First-principles data

Q: What does r2SCAN+rVV10 give for SbEt3 adsorbed on bare Cu(111) (molecular adsorption, coverage 0.67 nm⁻²)?
A: The length of the shortest adsorbate-to-surface Sb-Cu bond is 2.73 angstrom.